DFT results

tetragonal perovskite BaTiO3, +3% biaxial strain parallel to (110), zero out-of-plane strain / HSE06 hybrid DFT / calculated energy band gap: 3.16 eV; vs lab value: unstrained BaTiO3 (perovskite, P4mm): band gap 3.3 eV (approximate)
orthorhombic LiSn2C4 [Amm2] / rev-vdW-DF2 / calculated energy band gap: 0.00 eV
monoclinic Sr2Ge2As3Cl3 [Cm] / HSE06 hybrid DFT / calculated energy band gap: 0.25 eV
trigonal VCo2Si6 [P-3m1] / r2SCAN meta-GGA / calculated energy band gap: 0.00 eV
rhombohedral VWCN [R3m], uniaxial strain ∥ [0001]: +1% / DFT (PBEsol) / calculated energy band gap: 0.00 eV
trigonal CdZn3Te4 [P3m1], ε_biax = +2.4% in the (0001) plane / DFT-LDA / calculated energy band gap: 0.73 eV
3R-WS2 / GW (G0W0 from PBEsol) / calculated energy band gap: 1.28 eV; vs lab value: optical gap 2.07 eV (3R)
half-Heusler HfNiSi / SCAN / calculated energy band gap: 0.88 eV
hexagonal MnS [P63/mmc], under +2.25% shear between [1-100] and [0001] / DFT (PBEsol) / calculated energy band gap: 0.00 eV
trigonal WMoSe2Te2 [P3m1], ε_biax = -1.5% in the (0001) plane / GLLB-SC / calculated energy band gap: 0.96 eV
Al4Se3S [P3m1], -1.5% biaxial strain in the (0001) plane / PBE0@PBE / calculated energy band gap: 2.71 eV
NiAgCu4Al2 [R3m], +1.6% uniaxial strain along [11-20] / DFT (PBEsol) / calculated energy band gap: 0.00 eV